Simulation summary

aqueous cleavage of the Si-Si bond of SiH-Si at a corner of a ten-atom cage cut from silicon and capped with H, as on a (111) face (a cluster model of silicon) by water (helped by NH3), 3 further explicit waters, etchant at 1 mol/L, direct path with no adduct by ωB97M-V/SMD//B3LYP-D4 (remark: this method missed its lab check) -> largest free energy barrier at 25 °C measured from the reactants or any preceding minimum 88.8 kJ/mol, log10 of the pseudo-first-order Eyring rate constant per bond in s⁻¹ at 25 °C and 1 mol/L etchant -2.8, decimal logarithm of the second-order Eyring rate coefficient per bond in dm³ mol⁻¹ s⁻¹ at 25 °C and infinite dilution -2.8
vacant O site with 2 of the surrounding O atoms replaced by 2 N near the SiO2/InGaZnO4 interface (both amorphous, model 2), 0.4 Å into the amorphous SiO2 from interface 1 by HISS (remark: one site in one model; one charge is only metastable; includes a wider rearrangement of the stack; its depth differs with its charge; the same calculation in HSE06 missed its lab check) -> (0/-2) charge transition level above the a-InGaZnO4 VBM 4.45 eV
tetragonal (P42/nmc) HfO2 with Y on 6.25% of the cation sites and compensating vacancies on 1.56% of the O sites, clamped to the polar phase's (111) plane at 0% biaxial strain, in its own lowest orientation, one quasi-random Hf30Y2O63 cell by r²SCAN (remark: the same calculation in r2SCAN+rVV10 missed its lab check) -> relative energy (polar Pca2_1 film = 0) 41.5 meV per formula unit
amorphous multicomponent oxide with In, Ga and Zn cations in a mole ratio of 5:1:3, O atom (bonded to 3 In; 2.64 Å from the defect) at an O vacancy (charge +2; the missing O was bonded to 2 In and 2 Zn; nearest metals In at 2.1 Å, Zn at 2.4 Å, In at 2.5 Å, Zn at 2.7 Å and Zn at 2.9 Å) by LAK on r²SCAN geometries (remark: such values missed their lab check; a learned potential made the glass; includes a lasting rearrangement of the glass) -> oxygen-17 quadrupolar coupling C_Q 4.30 MHz
cubic InAs (indium arsenide) in F-43m, #216, in uniaxial strain normal to (111), lateral lattice held by r²SCAN -> E_strain at tensile strain ε = 1.2% 1.4 meV per atom, E_strain at tensile strain ε = 3% 8.4 meV per atom, E_strain at tensile strain ε = 6% 32.1 meV per atom, E_strain at tensile strain ε = 9% 68.6 meV per atom, E_strain at tensile strain ε = 12% 114.8 meV per atom, E_strain at tensile strain ε = 15% 166.8 meV per atom
pristine Cu(111), F atom (bonded to Ga, and to Cu of the surface; one of 2 alike) of intact adsorbed GaF3, coverage 1.14 per nm² by r²SCAN on r²SCAN+rVV10 geometries -> Bader effective charge of fluorine in the ground state -0.73 e, final-state Bader charge of F, including the core-hole charge -0.05 e, adsorbate's uptake of Bader electrons in response to core ionisation (overstates the charge transfer) 0.55
w-AlN, B-Ge pair (BAl–GeAl), charge 0, spin 1/2, about C1 symmetry, nucleus: Ge with 4 N at 1.95 to 2.08 Å, part of the defect and with the most spin by HSE (remark: this charge is never the stable one; the isotropic part lacks core polarization) -> smallest-magnitude principal value of the ⁷³Ge hyperfine tensor -562 MHz, germanium-73 hyperfine tensor eigenvalue with the middle absolute value -567 MHz, principal ⁷³Ge HFCC of greatest magnitude -591 MHz
cubic GaSb, Co on the Ga site (CoGa), charge -1, 3 unpaired electrons, no free-carrier scattering, 1e20 defects/cm³ by PBEsol (partly with r²SCAN force constants) + T-matrix and Boltzmann transport (remark: the same calculation in r2SCAN missed its lab check on dopants that give free carriers; the defect's scattering is probably a little low; leaves out scattering by the defect's spin or reorientation; the host's gap nearly or wholly closes in this functional) -> κL (300 K, boundary MFP 20 nm) 3.70 W m-1 K-1, κL (300 K, boundary MFP 100 nm) 7.81 W m-1 K-1, κL (300 K, boundary MFP 1000 nm) 15.4 W m-1 K-1
tetragonal Pt2Si (platinum silicide) in I4/mmm, #139, suspended (001)-oriented film, 1.29 nm in thickness,, 9 atomic layers, both faces Si-terminated by PBEsol on rescaled r²SCAN geometries -> N(EF) 0.299 states/(eV atom)
elementary reaction SiH3N(CH3)2* → SiH2N(CH3)2* + H* on the Si-terminated (111) surface of C54-phase TiSi2 at a preadsorbed Br coverage of 8.8 nm⁻², 1.36 nm² cell by rev-vdW-DF2 (remark: this method missed its lab check on clean surfaces' barriers; the layer has a lower arrangement that the search missed; the surface itself rearranges; the search may have missed a lower arrangement of the layer; may include a further rebuilding of the surface; the layer is metastable; it binds differently on the clean surface) -> TS energy shift, covered minus clean surface, gas-referenced 1.93 eV
gas-phase dissociative ionization e⁻ + As(OH)(OiPr)2 → As(OiPr)2⁺ + OH + 2 e⁻ by PBE0-D3(BJ)//ωB97X-D3(BJ) (remark: not checked against measurements) -> 0 K thermochemical threshold energy 10.37 eV
amorphous In-Zn oxide (In:Zn = 1:2), In atom (neighbours O at 2.13, 2.15, 2.17, 2.19 and 2.46 Å; H at 1.84 Å; nearest metal In at 2.98 Å; 1.84 Å from the defect) at an O vacancy holding one H (charge +1; as H on metal; the missing O was bonded to 3 In and 2 Zn; nearest metals Zn at 1.9 Å, In at 2.1 Å, In at 2.5 Å, In at 2.7 Å and Zn at 2.7 Å) by HSE06 ΔSCF on r²SCAN geometries (remark: not checked against measurements; a learned potential made the glass; without the cell's charged background, about 0.2 eV higher per unit of positive charge) -> ΔEB(In 3d) with respect to the pristine-film In average -0.14 eV
amorphous InZnO_x (In/Zn = 1/1), O atom (neighbours Zn at 2.00 Å (which has 4 O), In at 2.12 Å (6 O), In at 2.13 Å (3 O), In at 2.25 Å (6 O); 3.93 Å from the defect) at an O vacancy holding one H (charge 0; as H on metal; the missing O was bonded to 2 In and 1 Zn; nearest metals Zn at 1.9 Å, In at 2.1 Å, In at 2.9 Å, In at 3.2 Å and In at 3.4 Å) by r²SCAN (remark: not checked against measurements; a learned potential made the glass; it may ionize in a larger cell; this form is never the stable one in HSE06) -> one-third of the trace of the ¹⁷O hyperfine tensor -47.8 MHz, ¹⁷O hyperfine tensor eigenvalue closest to zero -39.3 MHz, ¹⁷O hyperfine coupling Ayy (intermediate-magnitude principal value) -39.6 MHz, largest-magnitude ¹⁷O A-tensor principal component -64.4 MHz
Ge(110), with one H on each top Ge atom, after adsorbing 8.8 H per nm², removal of one surface atom as GeH3(g), 1.36 nm² cell by HSE06//r²SCAN+rVV10 (remark: not checked against measurements; a rebuilt layer, which a real surface needn't reach; an upper bound) -> energy of removal at the most favourable site found, using surface ligands where any are needed 2.43 eV
Al(N(CH3)2)F adsorbed on Al-terminated D023-ZrAl3(110) by optB88-vdW//rev-vdW-DF2 (remark: the same calculation in rev-vdW-DF2 missed its lab check) -> formation energy E_f with respect to solid aluminum and gaseous CH4, NH3, HF and H2 -1.73 eV
interstitial N in the subsurface of Al/Rh-terminated RhAl(110), 1.3 N atoms/nm², most stable site up to 2.15 Å deep by rev-vdW-DF2 (remark: this method missed its lab check on pure metals) -> nitrogen absorption energy (gas reference: NH3 minus 3/2 H2, negative for exothermic uptake) 2.50 eV, energy relative to the N adatom 1.44 eV